crystal	case	method	remark	lower bound on the transition state's imaginary frequency [cm-1]
amorphous Si2N2O with 1.7 NH2, 3.4 OH and 3.4 NH per nm²	etch step (*N)(*O)2SiF + HCl(g) → (*N)(*O)SiClF + *OH (HCl breaking the Si-O back bond), at the Si that starts bonded to F at 1.59, O at 1.62, O at 1.62 and N at 1.70 Å, whose 1.62 Å bond breaks, 1.18 nm² cell	r2SCAN+rVV10	one patch of a glass that a learned potential made; one site of one small amorphous model; the surface is metastable, as it has a lower form; so low a frequency is only rough	84
hydrogen-passivated Si(100)-2×1 surface with one hydrogen atom on each dimer atom	etch step (*Si)2(*SiH)SiBr + Br2(g) → (*Si)2SiBr2 + *SiHBr (Br2 breaking the Si-Si dimer bond), 1.18 nm² surface cell	r2SCAN+rVV10	so low a frequency is only rough	60
hydrogen-passivated Ge(100)-2×1 surface with one hydrogen atom on each dimer atom	etch step (*Ge)2(*GeH)Ge(CH3) + HF(g) → (*Ge)2GeF(CH3) + *GeH2 (HF breaking the Ge-Ge dimer bond), 1.28 nm² surface cell	r2SCAN+rVV10	so low a frequency is only rough	178
clean La2O3(0001) (hexagonal polymorph)	etch step *LaBr2 + HBr(g) → *LaBr2-Br + H (on 1 O), where Br is shared with La (HBr splitting its H-Br bond; once the site has reacted with 2 HBr), 1.20 nm² surface cell	r2SCAN+rVV10	the saddle may be that of another motion; so low a frequency is only rough	93
clean GaP(110)	reaction Mg (adatom) + Ga (top layer) → Mg (top layer) + Ga (adatom) (an adatom's exchange into the top layer), 1.25 nm² cell	r2SCAN+rVV10	-	52
Si0.5Ge0.5(100)-2×1 with one H saturating the dangling bond of each dimer atom	etch step (*GeH)(*Si)2Si(OH) + H2O(g) + H2O(g) → (*GeH)(*Si)Si(OH)2 + *SiH + H2O(g) (H2O breaking the Si-Si back bond, with a second H2O as the proton's relay), initial d(Si–O) = 1.66 Å, d(Si–Si) = 2.35 and 2.36 Å, d(Si–Ge) = 2.47 Å at the reacting Si, 2.36 Å bond cleaved, 1.22 nm² supercell	r2SCAN+rVV10	one random arrangement of the alloy	451
pristine rutile GeO2(110)	etch step CF4(g) → CF3 (on 1 O) + F (on 1 Ge) (CF4 breaking its C-F bond), 1.07 nm² surface cell	r2SCAN+rVV10	sensitive to the slab's thickness; so low a frequency is only rough	172
SiO2(101) surface (α-cristobalite) bearing 4.9 OH/nm² as single silanols	reaction O-VO(OiPr)2* + H2O → O-VO(OH)(OiPr)* + iPrOH (co-reactant's ligand exchange; following O-H* + VO(OiPr)3 → O-VO(OiPr)2* + iPrOH; the grafted V is bonded to one O of the surface), 1.63 nm² surface cell	r2SCAN+rVV10	the reference surface relaxed to a lower form	295
clean anatase-TiO2(101)	reaction Sn(NMe2)4 → Sn(NMe2)3* + NMe2* (dissociative adsorption), 1.16 nm² supercell	r2SCAN+rVV10	crowded by its periodic images; so low a frequency is only rough	34